## LuMoO4Br (P-1, triclinic), uniaxially strained by +0.8% along [001]
PET-OMAD-S (machine-learned potential) results
atomic volume: 17.5 Å^3/atom

## Hf2GaN (Cm, monoclinic)
hybrid DFT (HSE06) results
atomic volume: 15.5 Å^3/atom

## TiVGe (I4/mmm)
MACE-MPA-0 (machine-learned potential) results
atomic volume: 15.1 Å^3/atom

## Al5B2P2As5 (R3m, rhombohedral)
hybrid DFT (HSE06) results
atomic volume: 19.6 Å^3/atom

## PbAt2 (P63mc, hexagonal), uniaxially strained by +1.2% along [11-20]
rVV10 results
atomic volume: 45.3 Å^3/atom

## SrZnB2O5 (C2, monoclinic)
DFT (r2SCAN) results
atomic volume: 11.8 Å^3/atom

## Ga3AlAsP3 (Pmm2)
DFT (r2SCAN) results
atomic volume: 20.9 Å^3/atom

## aluminum monoxycarbide (P-4m2, tetragonal), +2% (001) biaxial strain
TM results
atomic volume: 11.1 Å^3/atom